Within RPBE, the N-O pair (N_B–O_N) in hexagonal boron nitride (at the experimental lattice constant, q = -1, point group Cs) is found to have a mean distance from O to 2 B neighbours (for the defect's O) of 1.386 Å and a mean distance from N to 2 N neighbours (for the defect's N) of 1.462 Å.